When the (111) face of BeTe (space group F$\bar{4}$3m) (19.6 Å thick slab with Be- and Te-terminated faces, cleaved between planes 2.45 Å apart, relaxed in a (1×1) surface cell) is calculated with r2SCAN (remark: may depend on the slab's thickness), the work function φ (on the side cut with Be outermost) is 3.12 eV and the work function φ (on the side cut with Te outermost) is 6.58 eV.
We ran r2SCAN on cleavage through a sheet of Zr on Mo sites in the (001) plane of MoSi2 (space group I4/mmm) (C11b structure, 2.44 Zr per nm² or 1 per 4 primitive cells of the plane, neutral cell, cut between atomic planes 1.33 Å apart, with Si outermost on both sides, with Zr on the relaxed surface after cleaving) and found that its work function φ (of the face with Zr) is 4.34 eV.
When brittle cleavage on a (100) plane containing an interstitial carbon layer in TiN (space group Fm$\bar{3}$m) (C sheet, 2.79 per nm² or 1 per 4 primitive cells of the plane, charge-balanced cell, cut between atomic planes 2.12 Å apart, Ti and N outermost on either side, post-cleavage relaxed surface with C) is calculated with r2SCAN, the work function φ (of the face with C) is 4.10 eV.
We ran PBEsol on a triangular 10-atom Cu island on the (111) surface of Cu (space group Fm-3m) (unreconstructed, one layer high on the crystal's own sites, 6×6 cell, bounded by B steps (triangular microfacets)) and found that its work function φ is 4.53 eV.
When the (6$\bar{1}$$\bar{5}$0) face of Co (space group P6$_{3}$/mmc) (vicinal, unreconstructed, terrace plane: (10$\bar{1}$0), terrace termination: short d$_{12}$, edge termination: 2nd lowest PBEsol energy, min. CN: 5 (Co)) is calculated with PBEsol (remark: not checked against measurements), the work function φ is 4.60 eV. Experimentally, Co (hcp, P63/mmc) has a work function of 5 eV.
We ran r²SCAN+rVV10 on rescaled PBEsol geometries on the (12 5 5) surface plane of W (space group Im$\bar{3}$m) (off-cut from (211), not reconstructed) (remark: not checked against measurements; run without spin, though a magnetic state lies lower) and found that its work function φ is 4.32 eV.
We ran r2SCAN on the (10$\bar{1}$1) face of Y (space group P6$_{3}$/mmc) (16.7 Å slab model cut between planes separated by 2.32 Å, atomic positions optimized in a (1×1) cell) (remark: a lower, probably false magnetic state was set aside) and found that its work function φ is 3.17 eV. Experiment gives Y (hcp, P63/mmc) a work function of 3.1 eV (polycrystal).
When the (101) face of TiAl (space group P4/mmm) (L1_0 structure, 15.6 Å slab, relaxed in the 1×1 cell, cleaved between planes 1.42 Å apart, mixed Ti/Al termination on both sides) is calculated with r2SCAN (remark: r2SCAN probably overstates the clean faces' magnetism), the work function φ is 3.97 eV.
When the (7 $\bar{1}$ 1) surface plane of Pt (space group Fm$\bar{3}$m) (off-cut from (100), not reconstructed) is calculated with RPBE on rescaled PBEsol geometries (remark: not checked against measurements), the work function φ is 5.44 eV.
We ran LDA on rescaled PBEsol geometries on the (650) face of Rh (space group Fm$\bar{3}$m) (off-cut from (110), not reconstructed) (remark: not checked against measurements) and found that its work function φ is 4.95 eV. When Rh (Fm-3m) is measured, the work function is 4.58 eV (effective work function).
When the (110) surface of Ir (space group Fm-3m) (unreconstructed) is calculated with r²SCAN+rVV10 on rescaled PBEsol geometries (remark: not checked against measurements), the work function φ is 5.01 eV. When Ir (fcc, Fm-3m) is measured, the work function is 5.42 eV (single crystal, (110) face, field emission retarding potential).